Simulation summary

Ta2NbIr (#40) | r2SCAN | field gradient Vzz (Ir): -2.02 ×10²¹ V/m² | field gradient's asymmetry (Ir): 0.63
VRu2Pt (P4/mmm) | r2SCAN | field gradient Vzz (Ru): 1.13 ×10²¹ V/m²
La3Au2 (#139) | r2SCAN | field gradient Vzz (Au): -5.09 ×10²¹ V/m² | field gradient's asymmetry (Au): 0.00 | quadrupole coupling size (Au): 67.3 MHz | highest NQR line (Au): 33.7 MHz
HgB12H12 (#15) | r2SCAN | field gradient Vzz (Hg): 44.7 ×10²¹ V/m² | field gradient's asymmetry (Hg): 0.07 | quadrupole coupling size (Hg): 418 MHz | highest NQR line (Hg): 209 MHz
Sr2RhIr3Si4 (#115) | r2SCAN | field gradient Vzz (Rh): 3.47 ×10²¹ V/m²
La8RhIr3Au3 (#166) | r2SCAN | field gradient Vzz (Ir): -4.27 ×10²¹ V/m² | field gradient's asymmetry (Ir): 0.00 | quadrupole coupling size (Ir): 84.2 MHz | highest NQR line (Ir): 42.1 MHz | field gradient Vzz (Au): -2.19 ×10²¹ V/m² | field gradient's asymmetry (Au): 0.10
SrCa2PdPt6B2 (#166) | r2SCAN | field gradient Vzz (Pt): -21.6 ×10²¹ V/m² | field gradient's asymmetry (Pt): 0.39 | field gradient Vzz (B): -0.24 ×10²¹ V/m² | quadrupole coupling size (B): 0.234 MHz | highest NQR line (B): 0.117 MHz
Cu2Ag2AuZn2 (#12) | r2SCAN | field gradient Vzz (Au): 8.45 ×10²¹ V/m² | field gradient's asymmetry (Au): 0.84 | quadrupole coupling size (Au): 112 MHz | highest NQR line (Au): 62.2 MHz
La2PtSi (Amm2) | r2SCAN | field gradient Vzz (Pt): 36.9 ×10²¹ V/m² | field gradient's asymmetry (Pt): 0.15
Sc3CuAu2In3 (#189) | r2SCAN | field gradient Vzz (Au): 15.4 ×10²¹ V/m² | field gradient's asymmetry (Au): 0.00 | quadrupole coupling size (Au): 204 MHz | highest NQR line (Au): 102 MHz
Rh2PtSb (Immm) | r2SCAN | field gradient Vzz (Pt): -8.45 ×10²¹ V/m² | field gradient's asymmetry (Pt): 0.21
SrAg2Au3 (#191) | r2SCAN | field gradient Vzz (Au): -20.8 ×10²¹ V/m² | field gradient's asymmetry (Au): 0.78 | quadrupole coupling size (Au): 275 MHz | highest NQR line (Au): 151 MHz